| compound | case | method | remark | ¹⁷O C_Q [MHz] | electric-field-gradient (EFG) asymmetry η |
|---|---|---|---|---|---|
| amorphous InGaZnO4 of low density (5.24 g/cm³) | O atom (bonded to 1 In, 1 Ga and 2 Zn at 1.87 to 2.38 Å), defect-free, quenched sample 8 | DFT (r2SCAN) | such values missed their lab check; a learned potential made the glass | -3.17 | 0.82 |